Within GGA-PBEsol, the (001) surface of CoNi4 (C2/m) (10.5 Å film) is found to have a ⟨dNN⟩ of 2.395 Å, a distance between the top and bottom atomic planes of the slab of 9.178 Å and a shortest nearest-neighbor distance of 2.364 Å.

Within PBE+D3(BJ), a neutral missing Se atom in 2Ha-TaSe₂ (24-atom cell) (remark: doubtful) is found to have a density of states within about 0.4 eV of the Fermi energy of 0.502 states/eV per atom.

CuAl₇ (112̄0) (R3̄m, no. 166) (4.3 Å film) was studied in GGA-PBE, where its ⟨dNN⟩ equals 2.713 Å, its distance between the top and bottom atomic planes of the slab equals 2.865 Å and its shortest nearest-neighbor distance equals 2.507 Å.

pyrite-type ZnS₂ (001) (9.0 Å film) was studied in PW91, where its γ_surf equals 0.32 J m⁻².

Within r²SCAN, a neutral missing C atom (site 3 of 3) in Si₅C₃ (P1, no. 1) (32-atom cell, C-rich) is found to have a defect formation enthalpy ΔHf of 0.70 eV.

AlGa₃F₁₂ (Im3̄m, no. 229) was studied in PET-MAD-S 1.6 (machine-learned potential), where its V/N equals 12.9 Å3/atom.

A sheet of HfPt3S3Se5 was studied in GGA-PBE (remark: doubtful), where its EA equals 4.71 eV.

Ta at the W position in tetragonal WSi₂ (I4/mmm, no. 139) (1 in 9) was studied in GGA-PBE (remark: doubtful: it includes the strain energy of another functional's geometry), where its ΔE_sub equals -0.28 eV.